* PbSb2O6 (C2/m): HSE06 me* 0.47 m₀
* Hf4N4SO (Cmmm): r2SCAN (remark: doubtful) me* 0.36 m₀
* ordered HfSn0.5Si0.5O4 (Cmm2): PBEsol me* 0.46 m₀
* ordered Cd0.4Zn0.6S0.8Se0.2 (I-4m2): PBEsol me* 0.13 m₀
* BaO4Br2 (Ccce): rMGGAC me* 0.81 m₀
* Al4N3P (Cm): HSE06 me* 0.31 m₀
* Al3PAs2 (I-4m2): r2SCAN (remark: doubtful) me* 0.32 m₀
* ordered AuGa0.5Al0.5O2 (P-6m2): TASK me* 0.60 m₀
* CsTlSiCl5Br (Imm2): r2SCAN+SOC me* 0.58 m₀
* Sr2Zn2Sb2O (P63/mmc): PBEsol me* 0.25 m₀
* SrTe3 (P4/mbm): r2SCAN (remark: doubtful: the cell's symmetry or starting geometry may have kept it from a lower structure) me* 0.20 m₀
* LiInSi2O6 (C222): SCAN+rVV10 me* 0.57 m₀
* ordered Ba0.5Sr0.5AuSi2P3 (Pm): PBEsol me* 0.44 m₀
* K2VCl3F (Immm): MS1 (remark: not the ground state; doubtful) me* 0.98 m₀
* ordered In0.5Al1.5NP (P3m1): HSE06 me* 0.19 m₀
* ZrSe2Cl2 (P-1): r2SCAN+D3(BJ) (remark: doubtful) me* 2.26 m₀